{"formula": "Ta2AlC", "sg": "P6_3/mmc, no. 194", "case": "B trapped at a vacancy of Al", "xc": "RPBE on rescaled r2SCAN geometries", "remark": "not checked against measurements; the lowest interstitial has a host atom off its site, which may take a high barrier to reach; in the undisturbed crystal it would dissolve less, bind to vacancies more strongly and perhaps move faster", "log10 of the vacancy-to-host-atom ratio at which half of the boron is trapped at 100 °C": -17.8, "log10 of the vacancy-to-host-atom ratio at which half of the boron is trapped at 400 °C": -10.5, "log10 of the vacancy-to-host-atom ratio at which half of the boron is trapped at 800 °C": -7.2}